Computed values

Na5ICl4 (space group I4/m, no. 87)
functional: r2SCAN
self-trapped hole (STH) binding energy: 0.98 eV
position of the hole polaron level relative to the valence band edge: 2.62 eV

BaPbTi2O6 (space group P4mm, no. 99)
functional: r2SCAN
remark: no self-trapped carrier was found
self-trapped hole (STH) binding energy: 0.00 eV

Zn2P2O7 (space group Pmn21)
functional: r2SCAN
self-trapped hole (STH) binding energy: 1.09 eV
position of the hole polaron level relative to the valence band edge: 2.67 eV

tetragonal LiYO2
functional: r2SCAN
self-trapped hole (STH) binding energy: 0.45 eV
position of the hole polaron level relative to the valence band edge: 1.50 eV